compound; space group; case; functional; remark; result
extra Bi atom in OSG (SiCOH) with a methyl group on every Si; -; charge +1, Fermi level at mid-gap, mean over cells' lowest sites; DD-PBE0 on r2SCAN geometries; "not checked against measurements; the glass is a bond-switching model"; dissolution energy with respect to a free Bi atom 0.76 eV
a-La2O3; -; one H2O molecule, at one cell's lowest site, centred 2.48 Å from the nearest atom of the undisturbed glass, closest contact H to O 1.47 Å; r2SCAN+rVV10; "not checked against measurements; a learned potential made the glass; for the intact gas, which may also react with the glass; a structure isn't fully relaxed"; "insertion energy (from the gas phase, negative when bound) -1.28 eV; solution-energy zero-point correction ΔE_ZPE 0.07 eV"
Cs_i in amorphous Si3N4; -; charge +1, Fermi level at mid-gap, mean over cells' lowest sites; r2SCAN; "not checked against measurements; a learned potential made the glass; the guest binds to a flaw of the glass in some cells; the glass settled further in some cells"; "solution energy with bulk cesium as the reference state 1.21 eV; dissolution energy with respect to a free Cs atom 0.54 eV"
Ta; P42/mnm; interstitial Cu; PBEsol on r2SCAN geometries; not checked against measurements; impurity formation energy of Cu with μ_Cu = E_bulk(Cu) 2.46 eV
BPSG with an atomic ratio B:P:Si = 3:2:14 (modeled as Si28B6P4O75); -; one Cl2 molecule, at one cell's lowest site, centred 2.94 Å from the nearest atom of the undisturbed glass, closest contact Cl to O 2.81 Å; PBE0-D3(BJ) on r2SCAN+rVV10 geometries; "not checked against measurements; the glass is a bond-switching model"; insertion energy (from the gas phase, negative when bound) -0.41 eV
Pt; Fm-3m; O trapped at a vacancy, O next to 3 Pt, including the vacancy's formation, O taken from O2 gas; r2SCAN+rVV10 on rescaled r2SCAN geometries; "not checked against measurements; run without spin, though r2SCAN would give the crystal moments"; "E_sol (no ZPE) 1.11 eV; zero-point-corrected dissolution energy (zero-point term from r²SCAN) 1.14 eV"
an extra Cu atom in porous organosilicate glass (SiCOH) with two methyl groups to three Si; -; charge +2, Fermi level at mid-gap, mean over cells' lowest sites; r2SCAN; "not checked against measurements; the glass is a bond-switching model"; "solution energy with bulk copper as the reference state 5.78 eV; dissolution energy with respect to a free Cu atom 1.88 eV"
Mo_i in amorphous Ni55W45; -; relaxed from the largest voids, mean over sites; r2SCAN; "not checked against measurements; a learned potential made the glass"; solution energy with bulk molybdenum as the reference state 0.70 eV
an extra Mo atom in amorphous Nb2O5; -; charge +2, Fermi level at mid-gap, mean over cells' lowest sites; r2SCAN; "not checked against measurements; a learned potential made the glass"; "solution energy with bulk molybdenum as the reference state -1.66 eV; dissolution energy with respect to a free Mo atom -7.27 eV"
an extra Be atom in hydrogenated amorphous silicon carbonitride (SiCN:H) with 39% H; -; charge 0, mean over cells' lowest sites; r2SCAN; "not checked against measurements; the glass is a bond-switching model"; "solution energy with bulk beryllium as the reference state -0.21 eV; dissolution energy with respect to a free Be atom -4.01 eV"
CuAl2; I4/mcm; Li on Cu's site; r2SCAN; not checked against measurements; dissolution energy of Li with elemental bulk Li and Cu as reference states 0.70 eV
normal-density SiO2 continuous random network generated by bond switching; -; one CO molecule, at one cell's lowest site, centred 3 Å from the nearest atom of the undisturbed glass, closest contact C to O 2.97 Å; r2SCAN on r2SCAN+rVV10 geometries; "not checked against measurements; the glass is a bond-switching model"; insertion energy (from the gas phase, negative when bound) -0.08 eV